Calculated properties

r²SCAN run on ScNiC₂ (Amm2, No. 38) finished: S-wave velocity of the polycrystalline material = 4.573 km s⁻¹, Debye temperature from elastic constants = 688.2 K
GGA-PBEsol run on NaHSe (sodium hydroselenide) (P2₁/m, No. 11) finished: S-wave velocity of the polycrystalline material = 1.530 km s⁻¹, Debye temperature from elastic constants = 192.4 K
EAM (force field) run on TaWNi (Ima2) finished: S-wave velocity of the polycrystalline material = 2.478 km s⁻¹, Debye temperature from elastic constants = 336.8 K
HSE run on ordered Mg₀.₂₅Zn₀.₇₅Se (Pm, No. 6) finished: S-wave velocity of the polycrystalline material = 2.296 km s⁻¹, Debye temperature from elastic constants = 265.3 K
MACE-MPA-0+D3(BJ) (machine-learned potential) run on MgCdHg₂SeTe₃ (Cm, No. 8) finished: S-wave velocity of the polycrystalline material = 1.381 km s⁻¹, Debye temperature from elastic constants = 144.1 K
r²SCAN run on BeHg₂Se₂Te (Imm2, No. 44) finished: S-wave velocity of the polycrystalline material = 1.692 km s⁻¹, Debye temperature from elastic constants = 188.9 K
GGA-PBEsol run on V₂CN (P6̄m2, No. 187) finished: S-wave velocity of the polycrystalline material = 4.501 km s⁻¹, Debye temperature from elastic constants = 696.7 K
GGA-PBEsol run on LiNaAg₂I₄ (I4̄2m, No. 121) finished: S-wave velocity of the polycrystalline material = 0.903 km s⁻¹, Debye temperature from elastic constants = 93.02 K
HSE run on GdSnO (P4/nmm) finished: S-wave velocity of the polycrystalline material = 2.161 km s⁻¹, Debye temperature from elastic constants = 260.3 K
GGA-PBEsol run on ScInSe₃ (P2₁/m, No. 11) finished: S-wave velocity of the polycrystalline material = 1.629 km s⁻¹, Debye temperature from elastic constants = 181.5 K
PET-MAD-S 1.6 (machine-learned potential) run on CsRb₃Na₄Se₂Te₂ (I4mm, No. 107) finished: S-wave velocity of the polycrystalline material = 1.706 km s⁻¹, Debye temperature from elastic constants = 173.4 K
MACE-MPA-0 (machine-learned potential) run on Cu2Hg2In2Te3S3 (P1) finished: S-wave velocity of the polycrystalline material = 1.567 km s⁻¹, Debye temperature from elastic constants = 171.8 K
GGA-PBEsol run on CaPtH₄ (Immm, No. 71) finished: S-wave velocity of the polycrystalline material = 1.774 km s⁻¹, Debye temperature from elastic constants = 271.5 K
GFN1-xTB (tight binding) run on ordered Mo₀.₂₅W₀.₇₅Se₃ (R3̄, No. 148) finished: S-wave velocity of the polycrystalline material = 2.694 km s⁻¹, Debye temperature from elastic constants = 324.2 K
GGA-PBEsol run on Cd₂HgMgTe₄ (Pmm2, No. 25) finished: S-wave velocity of the polycrystalline material = 1.513 km s⁻¹, Debye temperature from elastic constants = 156.2 K
GGA-PBEsol run on Al3B2P5 (R3m) finished: S-wave velocity of the polycrystalline material = 4.860 km s⁻¹, Debye temperature from elastic constants = 627.5 K
MACE-MPA-0+D3(BJ) (machine-learned potential) run on Ag₂HgSnS₂TeSe (Cm, No. 8) finished: S-wave velocity of the polycrystalline material = 1.072 km s⁻¹, Debye temperature from elastic constants = 120.3 K
GGA-PBEsol run on Ba2Ac2O4IBr (Amm2) finished: S-wave velocity of the polycrystalline material = 1.607 km s⁻¹, Debye temperature from elastic constants = 181.5 K
CHGNet 0.3.0 (machine-learned potential) run on Hg₂MoWO₈ (C2, No. 5) finished: S-wave velocity of the polycrystalline material = 1.645 km s⁻¹, Debye temperature from elastic constants = 224.1 K
GGA-PBEsol run on YFe2GeSi (I4mm) finished: S-wave velocity of the polycrystalline material = 3.285 km s⁻¹, Debye temperature from elastic constants = 442.8 K
HSE03 run on HfZrGe₂O₈ (Cm, No. 8) finished: S-wave velocity of the polycrystalline material = 3.293 km s⁻¹, Debye temperature from elastic constants = 478.8 K
GGA-PBEsol run on Ba₂As₂O₇ (barium pyroarsenate) (Imma, No. 74) finished: S-wave velocity of the polycrystalline material = 3.498 km s⁻¹, Debye temperature from elastic constants = 492.1 K
r²SCAN run on PbZn2HgSe2Te2 (Cm) finished: S-wave velocity of the polycrystalline material = 1.318 km s⁻¹, Debye temperature from elastic constants = 141.7 K
HSE12s run on AcLaTl₂S₄ (P2/m, No. 10) finished: S-wave velocity of the polycrystalline material = 1.875 km s⁻¹, Debye temperature from elastic constants = 199.1 K
PET-OMat-S (machine-learned potential) run on K2Li4BiAs (Pmm2) finished: S-wave velocity of the polycrystalline material = 1.980 km s⁻¹, Debye temperature from elastic constants = 218.1 K
GGA-PBEsol run on Zn₆S₂Te₃Se (Cm, No. 8) finished: S-wave velocity of the polycrystalline material = 2.252 km s⁻¹, Debye temperature from elastic constants = 259.7 K
GGA-PBEsol run on Sr₂La₂NaLiS₂Se₄ (Amm2, No. 38) finished: S-wave velocity of the polycrystalline material = 1.985 km s⁻¹, Debye temperature from elastic constants = 224.0 K
PET-OMAD-S (machine-learned potential) run on Ru₄Al₃Ge (Im3̄m, No. 229) finished: S-wave velocity of the polycrystalline material = 3.443 km s⁻¹, Debye temperature from elastic constants = 484.5 K
GGA-PBEsol run on Sr₃SeTe₂ (Immm, No. 71) finished: S-wave velocity of the polycrystalline material = 2.214 km s⁻¹, Debye temperature from elastic constants = 225.9 K
LDA run on Ca₆AlPbO₂ (Fm3̄m, No. 225) finished: S-wave velocity of the polycrystalline material = 3.072 km s⁻¹, Debye temperature from elastic constants = 365.2 K
PET-OMAD-S (machine-learned potential) run on InGa₄As₂N₂Sb (Cm, No. 8) finished: S-wave velocity of the polycrystalline material = 2.599 km s⁻¹, Debye temperature from elastic constants = 321.8 K
WC run on CdZn₃S₃Se (Pmm2, No. 25) finished: S-wave velocity of the polycrystalline material = 2.285 km s⁻¹, Debye temperature from elastic constants = 276.6 K